Calculated properties

## grain-boundary diffusion of S along the (11-21)[1-100] symmetric tilt boundary of hcp Ru
RPBE results
remark: the same calculation in r2SCAN missed its lab check
ΔE_sub of S relative to the most stable S state there: 0.00 eV
relative stability of the S_Ru–V_Ru pair (energy above the most stable S state there): 1.17 eV
energy difference between the S interstitial or interstitialcy and the most stable state of S there: 1.92 eV